Simulation summary

Formula	Space group	Functional	Undoped electrical conductivity over relaxation time along the a axis at room temperature [×10¹⁸ per Ω m s]	Undoped electrical conductivity over relaxation time along the a axis at 600 K [×10¹⁸ per Ω m s]	Undoped electrical conductivity over relaxation time along the a axis at 900 K [×10¹⁸ per Ω m s]	Conductivity-to-relaxation-time ratio (undoped, b direction, 300 K) [×10¹⁸ per Ω m s]	Conductivity-to-relaxation-time ratio (undoped, b direction, 600 K) [×10¹⁸ per Ω m s]	Conductivity-to-relaxation-time ratio (undoped, b direction, 900 K) [×10¹⁸ per Ω m s]
tetraindium tritelluride (In4Te3)	Pnnm, orthorhombic	HSE06 with spin–orbit coupling	0.00017	0.031	0.27	0.00031	0.052	0.38